{"compound": "InGaZnO4 with an amorphous structure", "system": "O atom (bonded to 1 In and 2 Ga; to 1 In, 2 Ga and 1 Zn without the defect; 2.72 Å from the defect) at an O vacancy holding one H (charge -1; as H on metal; the missing O was bonded to 1 In, 1 Ga and 1 Zn; nearest metals Zn at 2.0 Å, In at 2.1 Å, Ga at 2.2 Å, Ga at 2.6 Å and Ga at 2.9 Å)", "method": "DFT (r2SCAN)", "remark": "such values missed their lab check; a learned potential made the glass; it may ionize in a larger cell; metals trap two of the electrons, and in HSE06 such forms are almost never as stable as charge +1", "C_Q(¹⁷O) [MHz]": 4.75, "quadrupolar asymmetry": 0.57}